| Compound | System | Functional | Frozen-sheet ν̃_harm of the highest guest mode [cm-1] |
|---|---|---|---|
| one Kr atom on free-standing graphene with a ten-atom hole (two fused rings) whose 8 rim atoms each carry one H | at the top of the permeation barrier | r²SCAN+rVV10 | 123 |